We ran PET-OMat-S (machine-learned potential) on NiPt3TiSi3 in Cmm2, #35 (remark: doubtful: the cell and its end members may not have kept one structure) and found that its ΔH_mix relative to Ni4TiSi3 (Cmm2) and Pt4TiSi3 (Cmm2) is -1.449 meV per atom.